Calculations on a Cl atom (in ClF; bonded to F, and to O of the surface) of reacted ClF3 (split into ClF (on O) and 2 × F (on Hf)) on bare, unpassivated (001) surface of the monoclinic polymorph of HfO2 (θ = 0.95 nm⁻²) with r²SCAN on r²SCAN+rVV10 geometries (remark: the surface is metastable, as it has a lower form; other products may be lower) yield a ground-state Bader charge of Cl of 1.12 e.

With DFT-r2SCAN, we obtain for the Cl_{O}–Ca_{Al} complex in alpha-aluminium oxide (charge 0, atom: Cl with 3 Al at 2.13 to 2.24 Å, 1 Ca at 2.49 Å and 5 O at 2.70 to 2.73 Å, part of the defect) a ground-state Bader charge of Cl of -0.87 e.

Calculations on a Cl atom (in Cl2P; bonded to P, and to Zr of the surface; one of 2 alike) of reacted PCl3 (split into Cl2P (on O and Zr) and Cl (on Zr)) on bare, unpassivated (-111) surface of the monoclinic polymorph of ZrO2 (θ = 0.75 nm⁻²) with r²SCAN on r²SCAN+rVV10 geometries (remark: other products may be lower) yield a ground-state Bader charge of Cl of -0.52 e, a Bader charge of Cl with the core hole (hole charge included) of 0.09 e, a Bader electron gain ΔN of the adsorbate in response to core ionization (overestimates the transferred charge) of 0.23 and a difference between the highest and lowest initial-state Cl 2p3/2 shifts of like atoms of 0.12 eV.

With r²SCAN on r²SCAN+rVV10 geometries, we obtain for a Cl atom (in ClF, which has no bond to the surface; bonded to F; accepting 2 H bonds from N) of reacted ClF3 (split into ClF2 (with no bond to the surface) and F (on H)) on NH2-terminated AlN(0001) with NH3 replacing NH2 on one in four of the top Al atoms (θ = 1.00 nm⁻²) (remark: the slab has an unscreened polarization field; other products may be lower) a ground-state Bader charge of Cl of 0.30 e.

Calculations on a Cl atom (in ClH2Si; bonded to Si) of reacted SiH2Cl2 (split into ClH2Si (on Ge) and Cl (on Si)) on uncovered (100) face of Si0.5Ge0.5, reconstructed into asymmetric dimers with primitive (2×2) periodicity (θ = 0.82 nm⁻²) with r²SCAN on r²SCAN+rVV10 geometries (remark: one random arrangement of the alloy; other products may be lower) yield a ground-state Bader charge of Cl of -0.77 e, a Bader charge of Cl with the core hole (hole charge included) of -0.02 e and a Bader electron gain ΔN of the adsorbate in response to core ionization (overestimates the transferred charge) of 0.36.

With r²SCAN on r²SCAN+rVV10 geometries, we obtain for a Cl atom (in ClOV; bonded to V) of the adsorbed product of the step O-H* + O-VOCl2* → (O)2VOCl* + HCl (earlier: VOCl3 binds at O-H and loses Cl as HCl) on amorphous SiO2 bearing 4.1 OH groups per square nanometer (θ = 0.69 nm⁻²) (remark: one small patch, and a learned potential made the glass; the surface is metastable, as it has a lower form; the product may have lower forms) a ground-state Bader charge of Cl of -0.45 e, a Bader charge of Cl with the core hole (hole charge included) of 0.16 e and a Bader electron gain ΔN of the adsorbate in response to core ionization (overestimates the transferred charge) of 0.31.

With r²SCAN on r²SCAN+rVV10 geometries, we obtain for a Cl atom (bonded to W, and to Ir of the surface; Cl-W 2.78 Å, Cl-surface Ir 2.38 Å) of intact adsorbed WOCl4 on bare Ir(111) (coverage 0.98 per nm²) (remark: partly dissociated, with a bond stretched by over 18%; at best metastable, as a reacted form is lower) a ground-state Bader charge of Cl of -0.46 e, a Bader charge of Cl with the core hole (hole charge included) of 0.01 e and a Bader electron gain ΔN of the adsorbate in response to core ionization (overestimates the transferred charge) of 0.67.

With r²SCAN on r²SCAN+rVV10 geometries, we obtain for a Cl atom (bonded to Cu of the surface) of reacted SiHCl3 (split into Cl2HSi (on Cu and O) and Cl (on Cu)) on bare Cu2O(111) (coverage 0.81 per nm²) (remark: another termination may be more stable; the surface is metastable, as it has a lower form; includes a rearrangement of the slab; other products may be lower) a ground-state Bader charge of Cl of -0.58 e, a Bader charge of Cl with the core hole (hole charge included) of 0.04 e and a Bader electron gain ΔN of the adsorbate in response to core ionization (overestimates the transferred charge) of 0.33.

Calculations on a Cl atom (in Cl3Mo; bonded to Mo) of reacted MoCl5 (split into Cl3Mo (on Si and Ti) and 2 × Cl (on Ti)) on bare TiSi2 (001) substrate (C54 phase) (θ = 0.64 nm⁻²) with r²SCAN on r²SCAN+rVV10 geometries (remark: the thin slab distorts; the surface is metastable, as it has a lower form; may be in another magnetic state; other products may be lower) yield a ground-state Bader charge of Cl of -0.58 e, a Bader charge of Cl with the core hole (hole charge included) of 0.01 e and a Bader electron gain ΔN of the adsorbate in response to core ionization (overestimates the transferred charge) of 0.76.

With DFT-r2SCAN, we obtain for Cl interstitial migration in TiAlN2 (space group I41/amd) (ground state Cl on a N site with the N kicked out, highest saddle point for in-plane migration in (001), Cl coordinated by 2 Al, 4 N and 3 Ti, host N displaced from lattice sites) a partial charge on chlorine from Bader analysis of -0.94 e and a Cl Bader volume of 14.2 Å3.

With DFT-r2SCAN, we obtain for a single Cl atom in the ruthenium vacancy (V_Ru), shifted away from the vacancy centre, in Ru (ruthenium metal) (space group P63/mmc) (96-atom host supercell) a partial charge on chlorine from Bader analysis of -0.47 e, a nearest Cl–Ru separation of 2.30 angstrom, a distance of the chlorine atom from its nominal lattice position of 0.55 angstrom, a coordination number of Cl of 3, a V_rel of 4.3 Å3 and a lowest principal component of the defect's elastic dipole of 8.0 eV.

Calculations on a Cl atom (in Cl4Si2; bonded to Si, and to La of the surface; one of 2 alike) of reacted Si2Cl6 (split into Cl4Si2 (on La and O) and 2 × Cl (on La)) on clean hexagonal La2O3(0001) (θ = 0.83 nm⁻²) with r²SCAN on r²SCAN+rVV10 geometries (remark: other products may be lower) yield a ground-state Bader charge of Cl of -0.75 e and a difference between the highest and lowest initial-state Cl 2p3/2 shifts of like atoms of 0.09 eV.